First-principles data

WC [#187], WC-type structure, in shear on (11-20) along [0001], other stresses relaxed; r2SCAN; strain along the plane normal under 1.4% shear: 0.0 %; strain along the plane normal under 3.5% shear: 0.1 %; strain along the plane normal under 7% shear: 0.4 %; strain along the plane normal under 10.5% shear: 0.8 %; strain along the plane normal under 14% shear: 1.4 %; strain along the plane normal under 17.5% shear: 2.1 %
AlNi [#221], in shear on (112) along [11-1], other stresses relaxed; r2SCAN (remark: past the first instability in r2SCAN); strain along the plane normal under 14% shear: -1.4 %; strain along the plane normal under 17.5% shear: -1.1 %; strain along the plane normal under 21% shear: -0.4 %; strain along the plane normal under 24.5% shear: 0.6 %; strain along the plane normal under 28% shear: 2.0 %; strain along the plane normal under 31.5% shear: 3.5 %
InP [#216], ordered alloy formed by replacing 1 out of every 8 P atoms with N, neutral In8P7N cell of symmetry F-43m, in shear on (111) along [11-2], other stresses relaxed; r2SCAN; strain along the plane normal under 21% shear: -0.5 %; strain along the plane normal under 24.5% shear: -0.8 %; strain along the plane normal under 28% shear: -1.2 %; strain along the plane normal under 31.5% shear: -1.5 %; strain along the plane normal under 33.2% shear: -1.6 %; strain along the plane normal under 35% shear: -1.7 %
SiC [#186], 6H polytype, in shear on (0001) along [1-100], other stresses relaxed; r2SCAN; strain along the plane normal under 1.4% shear: 0.0 %; strain along the plane normal under 3.5% shear: 0.0 %; strain along the plane normal under 7% shear: 0.1 %; strain along the plane normal under 10.5% shear: 0.2 %; strain along the plane normal under 14% shear: 0.4 %; strain along the plane normal under 17.5% shear: 0.5 %